* Ti3Mo2 intermetallic in R-3m, (0001) facet, t_film = 4.6 Å: N12 (remark: doubtful: it includes the strain energy of another functional's geometry) surface energy σ 2.35 J/m2